Calculations on YScRh2Te2 (P-4m2) with HSEsol (remark: doubtful: it includes the strain energy of another functional's geometry) yield a mixing energy relative to ScRhTe and YRhTe in the F-43m structure of 11.55 meV atom⁻¹.